Calculated properties

Q: What does r²SCAN give for Ba2CaBiO6 [R-3]?
A: The Ca NQCC (absolute value) is 0.749 MHz, the highest zero-field quadrupole resonance frequency of the Ca nuclei is 0.160 MHz, the main component Vzz of the EFG tensor at Bi is 1.65 ×10²¹ V/m², the asymmetry parameter of the electric field gradient at Bi is 0.00, the Bi NQCC (absolute value) is 16.8 MHz and the highest zero-field quadrupole resonance frequency of the Bi nuclei is 2.80 MHz.

Task: estimate the r²SCAN result for LaEuPd2As2 [P-3m1].
Answer: Eu NQCC (absolute value) 51.6 MHz, highest zero-field quadrupole resonance frequency of the Eu nuclei 15.4 MHz, main component Vzz of the EFG tensor at As -9.63 ×10²¹ V/m², asymmetry parameter of the electric field gradient at As 0.01, As NQCC (absolute value) 72.4 MHz and highest zero-field quadrupole resonance frequency of the As nuclei 36.2 MHz